With optB86b-vdW, we obtain for K3NaO2 (P-3m1) an average electron effective mass of 0.33 m_0.

Calculations on RbLi2AcBi2(11-20) (P-3m1) (4.9 Å thick) with DFT (PBEsol) yield a surface formation energy of 0.51 J m-2.

With HSE06+D3, we obtain for AsPSe3 (C2/m) (remark: doubtful: the cell and its end members may not have kept one structure) a ΔE_mix vs. C2/m P2Se3 and C2/m As2Se3 of 9.671 meV per atom.

Calculations on Cu2Al3 (P-3m1) with MS-B86bl yield a DOS within ~0.2 eV of EF of 0.243 states/eV per atom.